According to LAK ΔSCF on r2SCAN geometries, an In atom (neighbours O at 2.08, 2.13, 2.18, 2.26, 2.28 and 2.44 Å; nearest metal In at 3.17 Å; 1.74 Å from the defect) at an O vacancy (charge +2; the missing O was bonded to 4 In; nearest metals In at 1.7 Å, In at 2.1 Å, In at 2.3 Å, In at 2.5 Å and Zn at 3.2 Å) in amorphous indium gallium zinc oxide with an atomic ratio of In:Ga:Zn = 5:1:6 (remark: not checked against measurements; a learned potential made the glass; includes a lasting rearrangement of the glass; without the cell's charged background, about 0.2 eV higher per unit of positive charge) has an In 3d core-level shift (CLS) from the mean In binding energy in the pristine film of 0.22 eV.